formula  symmetry  system  functional  remark  result
HfS3  P21/m  Br on S's site, site 2e at 0.74 0.25 0.45, in the growth that favours it most  r2SCAN+rVV10 with HSE06 band edges  further charges may be stable  energy of defect formation with the Fermi level at the gap centre 1.34 eV
tetragonal Al1 Ba1 F1 O4 Sr2  I4/mcm, #140  self-trapped hole  r2SCAN  -  polaron self-trapping energy 0.69 eV; trap level above the valence band edge 1.96 eV; lattice distortion energy 1.27 eV
tellurantimony (Sb2Te3)  -  Mg on the Sb site (Mg_Sb), in the growth that favours it most  r2SCAN+rVV10 with HSE06 band edges  -  defect formation energy of the 0 charge state for E_F at the valence band edge 0.02 eV; defect formation energy of the -1 charge state for E_F at the valence band edge 0.02 eV
triclinic Ca2 Co3 O8(001) surface  P-1, #2  Ca termination above 4 O, from the bulk band edges  r2SCAN+U  -  ionization energy 3.06 eV
antiperovskite Ca3SnO  Pm-3m, #221  neutral missing O atom (V_O), O-rich  r2SCAN  -  total magnetic moment change ΔM 0.0 Bohr magnetons
trigonal Al2 O6 W1(10-10) surface  P-31m, #162  AlO2 termination above WO2, from the bulk band edges  HSE06  -  electron affinity 3.02 eV
orthorhombic S5 Th2  Pbcn, #60  F on the S site (F_S), site 4c at 0 0.75 0.25, in the growth that favours it most  r2SCAN with HSE06 band edges  further charges may be stable  energy of defect formation with the Fermi level at the gap centre 1.56 eV
orthorhombic Al5 Co6 Mn1(010) surface  Cmmm, #65  Co2Al2 termination above MnCo2Al  r2SCAN  -  local magnetic moment of the topmost Co atoms 1.30 Bohr magnetons; local magnetic moment of the topmost Mn atoms 3.09 Bohr magnetons
2H-MoS2  P63/mmc, #194  missing Mo atom (V_Mo)  HSE06  -  M_tot (q = -1) 1 Bohr magnetons
Sr2ScO3I  P4/nmm  -  r2SCAN+rVV10  -  nearest-neighbour bond length d(Sc–O) 1.96 Å; nearest-neighbour bond length d(Sr–O) 2.39 Å; nearest-neighbour bond length d(Sr–I) 3.34 Å
monoclinic Ag2 S3 Te1  Cc, #9  Ag-on-Te antisite (Ag_Te)  r2SCAN with HSE06 band edges  -  unpaired-electron count n_unp at a net charge of +2 1; unpaired-electron count n_unp at a net charge of +1 0.00; unpaired-electron count n_unp at a net charge of 0 1; unpaired-electron count n_unp at a net charge of -1 0.00; unpaired-electron count n_unp at a net charge of -2 1; unpaired-electron count n_unp at a net charge of -3 0.00
trigonal Hf3 N4 Sc2  P-3m1, #164  neutral missing N atom (V_N), site 2c at 0 0 0.3, N-rich  r2SCAN  -  E_f (unrelaxed) 4.65 eV; total magnetic moment change ΔM 0.0 Bohr magnetons